First-principles data

orthorhombic Au₃CaSr (Cmcm)
functional: r²SCAN
hyperbolic spectral bandwidth Δ(ħω): 0.00 eV
avg. Im ε_inter for λ from 800 to 2500 nm: 20

tetragonal Ga₂Sc₃ (I4/mcm)
functional: r²SCAN
hyperbolic spectral bandwidth Δ(ħω): 0.00 eV
avg. Im ε_inter for λ from 800 to 2500 nm: 35

monoclinic BaGe₂Pt₃ (C2/m)
functional: r²SCAN
hyperbolic spectral bandwidth Δ(ħω): 0.00 eV
avg. Im ε_inter for λ from 800 to 2500 nm: 40

Y2Ga3Sn (Pmm2)
functional: r²SCAN
hyperbolic spectral bandwidth Δ(ħω): 0.00 eV
avg. Im ε_inter for λ from 800 to 2500 nm: 11

Sr3Pd2Ge3 (Cmcm)
functional: r²SCAN
hyperbolic spectral bandwidth Δ(ħω): 0.00 eV
avg. Im ε_inter for λ from 800 to 2500 nm: 22

trigonal Ag₂Br₉PdRb₃ (P-3m1)
functional: r2SCAN+rVV10
hyperbolic spectral bandwidth Δ(ħω): 0.00 eV
avg. Im ε_inter for λ from 800 to 2500 nm: 14

MgMoRh6 (P4/mmm)
functional: r²SCAN
hyperbolic spectral bandwidth Δ(ħω): 0.00 eV
avg. Im ε_inter for λ from 800 to 2500 nm: 65

orthorhombic Cu₆HfZn₆ (Immm)
functional: r²SCAN
hyperbolic spectral bandwidth Δ(ħω): 0.00 eV
avg. Im ε_inter for λ from 800 to 2500 nm: 64

orthorhombic BaPdSb₂ (Cmcm)
functional: r2SCAN+rVV10
hyperbolic spectral bandwidth Δ(ħω): 0.00 eV
avg. Im ε_inter for λ from 800 to 2500 nm: 25

2H-VTe2 (P63/mmc)
functional: r2SCAN+rVV10
hyperbolic spectral bandwidth Δ(ħω): 0.00 eV
avg. Im ε_inter for λ from 800 to 2500 nm: 13

Ca2NiGa3 (P63/mmc)
functional: r²SCAN
hyperbolic spectral bandwidth Δ(ħω): 0.00 eV
avg. Im ε_inter for λ from 800 to 2500 nm: 34

orthorhombic Ge₅Y₂ (Pmmn)
functional: r²SCAN
hyperbolic spectral bandwidth Δ(ħω): 0.00 eV
avg. Im ε_inter for λ from 800 to 2500 nm: 37